TiP-type ZrP by rev-vdW-DF2 => closest P-Zr contact 2.581 Å, shortest Zr-Zr interatomic distance 3.369 Å